DFT results

Calculations on AlCoPt2 (space group No. 123) with HSE12 yield a bulk modulus of 205 GPa.